Simulation summary

B2GP-PLYP-D3(BJ)//ωB97X-D3(BJ) predicts that dissociative ionization of gaseous CuF(NH2) by electron impact to give CuF + NH2⁺ + 2 e⁻ (remark: not checked against measurements; the double hybrid and the other functionals disagree) has a thermodynamic threshold energy at 0 K of 12.91 eV.
r2SCAN ΔSCF on r2SCAN+rVV10 geometries gives an N atom (in C4H14N3Ti; bonded to 2 H and Ti; donating an H bond to N) of the adsorbed product of the step N-Ti(NMe2)3* + NH3 → N-Ti(NH2)(NMe2)2* + HNMe2 (earlier: Ti(NMe2)4 binds at N-H and loses NMe2 as HNMe2) on β-Si3N4(0001) with 6.0 NH2 and 6.0 NH per nm² (coverage 0.67 per nm²) (remark: not checked against measurements; the product may have lower forms) a N 1s binding energy shift relative to N bonded to 3 H in gas-phase NH3 of -3.90 eV, an initial-state contribution to the nitrogen 1s chemical shift from nitrogen with 3 bonded hydrogen neighbours in NH3 vapour of -0.97 eV and a N 1s final-state shift (screening part only) vs. N bonded to 3 H in NH3(g) of -2.93 eV.
r2SCAN+rVV10 predicts that the reaction Si-CH3 + H2S → Si-SH + CH4 of one molecule with one Si-CH3 bond in organosilica glass (SiCOH) with Si:CH3 = 3:2 (model composition Si27C18O45H54) (at one 1.84 Å bond picked for a low product, with the attacked Si bonded to 3 O and 1 C, and the leaving C to 3 H and 1 Si at angles of 110°, 111° and 111° to the bond, before the molecule comes) (remark: the glass is a bond-switching model) has a Bader charge on Si at the site of attack of 3.16 e and a Bader charge q(C) of the leaving atom of -0.77 e.
scalar-relativistic MP2 predicts that a pair of neutral He and Te atoms in vacuum (head-on impact, CM-frame energies, lowest electronic state obtained) (remark: not checked against measurements) has an internuclear separation at closest approach for E = 1000 eV of 0.2873 Å and an internuclear separation at closest approach for E = 3000 eV of 0.1641 Å.